DFT results

formula & case & theory & remark & result \\
\hline
α-cristobalite SiO2(101) with 4.9 single silanols per nm² & C atom (in a molecule with no bond to the surface; bonded to 2 H and 2 C; one of 2 alike) of intact adsorbed 3-hexyne, coverage 0.61 per nm² & PBEsol ΔSCF on r2SCAN+rVV10 geometries & its lab check passed, but had no case like this & C 1s BE (vs. E_vac of the adsorbate-free surface, one-point calibration to experiment) 290.93 eV \\
Ir(111), with a quarter layer of O in fcc hollows (2×2) & C atom (in C6H5CoO; bonded to O and Co, and to 3 Ir of the surface) of reacted CoCp(CO)2 (split into C6H5CoO (on Ir) and CO (on Ir)), coverage 0.98 per nm² & PBEsol ΔSCF on r2SCAN+rVV10 geometries & its lab check passed, but had no case like this; other products may be lower & carbon 1s electron binding energy below the Fermi level after calibration against a single experimental peak 285.79 eV \\
clean Si(100)-p(2×2) with buckled dimers & C atom (in C5H7O; bonded to 3 H and C; one of 2 alike) of reacted acetylacetone (enol) (split into C5H7O (on Si) and OH (on Si)), 0.85 nm⁻² coverage & PBEsol ΔSCF on r2SCAN+rVV10 geometries & other products may be lower; less sure, as electrons probably drifted into a level that the hole pulls down & C 1s BE (vs. E_vac of the adsorbate-free surface, one-point calibration to experiment) 290.00 eV \\
bare Ru(0001) & C atom (bonded to 2 H and 2 C) of intact adsorbed 3-hexyne, coverage 0.99 per nm² & r2SCAN ΔSCF on r2SCAN+rVV10 geometries & its lab check passed, but had no case like this & carbon 1s electron binding energy below the Fermi level after calibration against a single experimental peak 284.64 eV \\
bare Mo(110) & C atom (in CO; bonded to O, and to 3 Mo of the surface) of the adsorbed product of the step Mo(CO)6 → Mo(CO)5* + CO*, coverage 0.89 per nm² & PBEsol ΔSCF on r2SCAN+rVV10 geometries & its lab check passed, but had no case like this; the product may have lower forms & carbon 1s electron binding energy below the Fermi level after calibration against a single experimental peak 284.73 eV \\
bare W(110) & C atom (bonded to H and 2 C, and to 2 W of the surface; C-C 1.48 to 1.52 Å, C-surface W 2.29 to 2.49 Å) of intact adsorbed RuCp2, coverage 0.88 per nm² & RPBE ΔSCF on r2SCAN+rVV10 geometries & its lab check passed, but had no case like this; partly dissociated, with a bond stretched by over 18% & carbon 1s electron binding energy below the Fermi level after calibration against a single experimental peak 284.91 eV \\
hydroxylated (0001) surface of α-Al2O3 with a bridging OH density of 15.3 nm⁻² & C atom (in C3H8HfN; bonded to 3 H and N) of the adsorbed product of the step O-H* + (O)2Hf(NEtMe)2* → (O)3Hf(NEtMe)* + HNEtMe (earlier: Hf(NEtMe)4 binds at O-H and loses NEtMe as HNEtMe, then the grafted group loses NEtMe as HNEtMe to another O-H), 0.73 nm⁻² coverage & r2SCAN ΔSCF on r2SCAN+rVV10 geometries & its lab check passed, but had no case like this; the product may have lower forms & C 1s BE (vs. E_vac of the adsorbate-free surface, one-point calibration to experiment) 289.80 eV \\
clean RuAl(110) & C atom (bonded to 3 H and N; one of 6 alike) of intact adsorbed Ta(NMe2)5, 1.00 nm⁻² coverage & PBEsol ΔSCF on r2SCAN+rVV10 geometries & its lab check passed, but had no case like this; at best metastable, as a reacted form is lower & carbon 1s electron binding energy below the Fermi level after calibration against a single experimental peak 285.47 eV \\
gaseous tris(cyclopentadienyl)lanthanum (LaCp3) & C atom (bonded to H, 2 C and La; one of 15 alike), isolated molecule & RPBE ΔSCF on r2SCAN+rVV10 geometries & its lab check passed, but lacked some of these elements & C 1s ionization potential (IP, relative to vacuum, aligned to one experimental line) 289.52 eV; ΔBE(C 1s) vs. gas-phase CH4 (reference C bonded to 4 H) -1.32 eV \\
hydroxylated monoclinic HfO2(-111), with 2.3 terminal OH and 2.3 bridging OH per nm² & C atom (in C2H6HfO2; bonded to 3 H and O; C-O 1.43 Å) of the adsorbed product of the step O-H* + O-Hf(OMe)3* → (O)2Hf(OMe)2* + MeOH (earlier: Hf(OMe)4 monomer binds at O-H and loses OMe as MeOH), coverage 0.76 per nm² & HSE06 ΔSCF on r2SCAN+rVV10 geometries & its lab check passed, but had no case like this; the product may have lower forms & C 1s BE (vs. E_vac of the adsorbate-free surface, one-point calibration to experiment) 290.92 eV \\
bare β-Si3N4(0001) & C atom (in C2H5O; bonded to 2 H, O and C) of reacted EtOH (split into C2H5O (on Si) and H (on N)), coverage 0.67 per nm² & r2SCAN ΔSCF on r2SCAN+rVV10 geometries & its lab check passed, but had no case like this; the surface is metastable, as it has a lower form; other products may be lower & C 1s BE (vs. E_vac of the adsorbate-free surface, one-point calibration to experiment) 291.31 eV \\
clean (001)-oriented C54 TiSi2 surface & C atom (in C2H6NSn; bonded to 3 H and N, and to Ti of the surface) of reacted Sn(NMe2)4 (split into C2H6NSn (on Si and Ti), 2 × C2H6N (on Ti) and C2H6N (on Si)), 0.64 nm⁻² coverage & PBEsol ΔSCF on r2SCAN+rVV10 geometries & its lab check passed, but had no case like this; the thin slab distorts; the surface is metastable, as it has a lower form; other products may be lower & carbon 1s electron binding energy below the Fermi level after calibration against a single experimental peak 285.73 eV \\
clean TiN(100) & C atom (bonded to 2 H and C, and to Ti of the surface; one of 2 alike) of intact adsorbed C2H4, 0.86 nm⁻² coverage & PBEsol ΔSCF on r2SCAN+rVV10 geometries & its lab check passed, but had no case like this & carbon 1s electron binding energy below the Fermi level after calibration against a single experimental peak 284.66 eV \\
bare Co(0001) & C atom (in C7H10Pt; bonded to 3 H and C) of reacted Pt(MeCp)Me3 (split into C7H10Pt (on Co) and 2 × CH3 (on Co)), coverage 1.19 per nm² & r2SCAN ΔSCF on r2SCAN+rVV10 geometries & its lab check passed, but had no case like this; other products may be lower; the hole is probably overscreened in this small cell; a charge-transfer final state, so the main line may lie higher & carbon 1s electron binding energy below the Fermi level after calibration against a single experimental peak 285.17 eV \\